[DFT-r2SCAN] CdHg3Zn3Te7 (cadmium mercury zinc telluride) in R3m, -1.2% equibiaxial strain in (0001): energy difference ΔE with respect to the unstrained lattice = 2.496 meV/atom, half-trace of the in-plane stress tensor (compression negative) = -0.991 GPa
[SevenNet-l3i5 (machine-learned potential)] intermetallic Ti2Rh in I4/mmm, +3% [001] uniaxial strain, lateral dimensions fixed: energy difference ΔE with respect to the unstrained lattice = 6.595 meV/atom, uniaxial tensile stress (negative in compression) = 4.410 GPa
[SevenNet-0 (machine-learned potential)] ordered Cd0.2Zn0.8Se0.6Te0.4 in Cm, +1.6% equibiaxial strain in (001): energy difference ΔE with respect to the unstrained lattice = 2.453 meV/atom, half-trace of the in-plane stress tensor (compression negative) = 0.904 GPa
[PET-MAD-S 1.6 (machine-learned potential)] Sr4AuZn3 in Pmm2, -1% biaxial strain in the (001) plane: energy difference ΔE with respect to the unstrained lattice = 0.411 meV/atom, half-trace of the in-plane stress tensor (compression negative) = -0.066 GPa